reconstructed a-Si₃N₄ surface with NH₂ and NH groups, further modified with 3.4 HCl per nm², recoil ejection of SiCl(NH2) from the surface, 17.62 eV center-of-mass recoil of SiCl(NH₂) along the outward normal, with its Si atom 1.89 Å below the highest atom and 2 Si-N bonds to the substrate, cell area 1.16 nm², T = 0 K, one trajectory by r2SCAN molecular dynamics (remark: a learned potential made the glass) -> restoring force on SiCl(NH₂) at 8.23 fs 7.40 eV/Å, restoring force on SiCl(NH₂) at 16.82 fs 8.10 eV/Å, restoring force on SiCl(NH₂) at 27.31 fs 7.19 eV/Å, restoring force on SiCl(NH₂) at 40.81 fs 3.58 eV/Å, restoring force on SiCl(NH₂) at 56.99 fs 1.00 eV/Å, restoring force on SiCl(NH₂) at 74.47 fs 0.28 eV/Å